Simulation summary

According to r2SCAN + harmonic transition-state theory, diffusion of interstitial P in Ta2N [#162] (stable site: P in place of N, N pushed out, fastest path inside the (001) plane, 1 bar partial pressure of both PH3 and H2, dilute, no compound forming) (remark: not checked against measurements; the lowest interstitial has a host atom off its site, which may take a high barrier to reach; in the undisturbed crystal it would dissolve less, bind to vacancies more strongly and perhaps move faster; one saddle of the network is mostly a move of host atoms, with an assumed prefactor; reaching this path from the most stable site may cost more) has a base-10 logarithm of the permeability in atoms per meter per second at 100 °C of -43.5, a base-10 logarithm of the permeability in atoms per meter per second at 400 °C of -14.1 and a base-10 logarithm of the permeability in atoms per meter per second at 800 °C of -0.3.
According to r2SCAN + harmonic transition-state theory, diffusion of interstitial S in NbAl3 [#139] (fastest diffusion direction, nearly isotropic, p(S2) = 1 bar, assuming a dilute solution and no compound formation) (remark: not checked against measurements; reaching this path from the most stable site may cost more) has a base-10 logarithm of the permeability in atoms per meter per second at 100 °C of -41.3, a base-10 logarithm of the permeability in atoms per meter per second at 400 °C of -15.1 and a base-10 logarithm of the permeability in atoms per meter per second at 800 °C of -2.7.
At the r2SCAN + harmonic transition-state theory level, diffusion of interstitial Br in ZrN [#225] (resting configuration: Br substitutes for N and expels it, in 1 bar HBr + 1 bar H2, ideal dilute solution without compound formation) (remark: not checked against measurements; the small cell strains the interstitial, raising its energy; the small cell strains the saddle, raising its energy) shows a base-10 logarithm of the permeability in atoms per meter per second at 100 °C of -148.9, a base-10 logarithm of the permeability in atoms per meter per second at 400 °C of -75.1 and a base-10 logarithm of the permeability in atoms per meter per second at 800 °C of -40.8.
At the r2SCAN + harmonic transition-state theory level, I migration by the interstitial mechanism in RhSi [Pnma] (at rest I takes a site of Si and pushes that atom out, in the fastest direction, along [010], under 1 bar of I2, as if the solution stayed dilute and no compound formed) (remark: not checked against measurements; the lowest interstitial has a host atom off its site, which may take a high barrier to reach; the small cell strains the interstitial, raising its energy; the small cell strains the saddle, raising its energy; one saddle of the network is mostly a move of host atoms, with an assumed prefactor; a lower path may have been missed) shows a base-10 logarithm of the permeability in atoms per meter per second at 100 °C of -103.2, a base-10 logarithm of the permeability in atoms per meter per second at 400 °C of -49.7 and a base-10 logarithm of the permeability in atoms per meter per second at 800 °C of -24.8.